triclinic BaAlCr2O8 (barium aluminum chromium oxide) in P1 by r²SCAN+U (remark: has imaginary modes) => minimum phonon frequency (negative if imaginary) -36 cm-1
NdMg12 in I4/mmm by r²SCAN => ħΩ_p 4.3 eV, Fermi-surface rms of the electron group velocity 0.71 ×10⁶ m/s, Fermi-level density of states g(EF) summed over spin 0.34 per eV per atom, electron-phonon coupling strength 0.21, transport EPC parameter 0.21, λtr-weighted median phonon energy 16 meV
Zr5CuBi3 in P63/mcm by PBEsol + SOC => ρ (I ∥ a) at 300 K 110 μΩ-cm, c-axis resistivity at 300 K 25 μΩ-cm
Ba2VO(PO4)2 in C2/c, P 2p3/2 core level by r²SCAN+U => VBM-referenced binding energy (BE) 133.70 eV